With PBEsol, we obtain for pseudomorphic Cu on Al(110) (remark: the same calculation in r2SCAN+rVV10 missed its lab check on wetting; includes a change of the substrate itself) a per-atom energy of deposited monolayer 1 relative to the unstrained bulk metal (negative if the film wets the substrate) of -0.11 eV, a Δγ = (E_ML/sub − E_sub − N E_bulk)/A of -0.15 J/m2, an energy released per atom on forming the first monolayer from free gas-phase atoms (positive if exothermic) of 4.18 eV and an energy change per atom on swapping the first monolayer with the substrate's outermost layer of 0.12 eV.

Calculations on CH2OH* → CHOH* + H* on the Al-terminated Al3Ti(110) surface with RPBE//rev-vdW-DF2 (remark: not checked against measurements) yield an energy of reaction with all species adsorbed separately of 1.00 eV.

Calculations on I in place of one Si atom in the top plane of the Ru/Si-terminated CsCl-type RuSi(110) surface (structural relaxation displaces iodine from the site) with r2SCAN+rVV10 on rescaled rev-vdW-DF2 geometries (remark: the same calculation in rev-vdW-DF2 missed its lab check on pure metals) yield a reaction energy for substituting I for Si, consuming HI(g) and yielding ½ H2(g) and Si(s) of -0.15 eV and an energy of segregation from the corresponding site 4.2 Å deep to this site (negative if favorable) of -5.95 eV.

With HSE06 on r2SCAN+rVV10 geometries, we obtain for Zn-Si co-doped wurtzite AlN with 8.33% Zn and 8.33% Si on the cation sites ((0001) epitaxial film, biaxial strain of 0%, alloy modelled by one Al40Zn4Si4N48 SQS, spatially uniform P reversal passing through hexagonal BN-like layers) a computed band gap E_g (at the transition state) of 4.48 eV.